{"compound": "triclinic CoO14S2Te2Y2", "space_group": "P-1, No. 2", "method": "r2SCAN+U", "electron density-of-states effective mass [m0]": 7.9, "electron effective density of states (Nc) at 300 K [per cm³]": 5.6e+20, "energy difference from the first conduction band to the next with the same spin [eV]": 0.32, "ΔE from CBM to opposite-spin CBM [eV]": 0.39, "effective mass of a hole (m*_h) [m0]": 10, "hole density-of-states effective mass [m0]": 6.4}
{"compound": "SmH3", "space_group": "P-3c1", "method": "DFT-r2SCAN", "electron density-of-states effective mass [m0]": 0.45, "electron effective density of states (Nc) at 300 K [per cm³]": 7.7e+18, "energy of the next conduction band above the lowest one [eV]": 1.20, "effective mass of a hole (m*_h) [m0]": 0.35, "hole density-of-states effective mass [m0]": 0.35, "valence-band effective DOS at 300 K [per cm³]": 5.1e+18}
{"compound": "Mn2GeTe2F2", "space_group": "P-4m2", "method": "DFT-r2SCAN", "electron density-of-states effective mass [m0]": 2.2, "electron effective density of states (Nc) at 300 K [per cm³]": 7.9e+19, "energy difference from the first conduction band to the next with the same spin [eV]": 0.00, "effective mass of a hole (m*_h) [m0]": 0.43, "hole density-of-states effective mass [m0]": 1.1, "valence-band effective DOS at 300 K [per cm³]": 2.8e+19}
{"compound": "tetragonal AcCdOP", "space_group": "P4/nmm, No. 129", "method": "DFT-r2SCAN", "electron density-of-states effective mass [m0]": 0.37, "electron effective density of states (Nc) at 300 K [per cm³]": 5.7e+18, "energy of the next conduction band above the lowest one [eV]": 0.10, "effective mass of a hole (m*_h) [m0]": 0.52, "hole density-of-states effective mass [m0]": 1.6, "valence-band effective DOS at 300 K [per cm³]": 5e+19}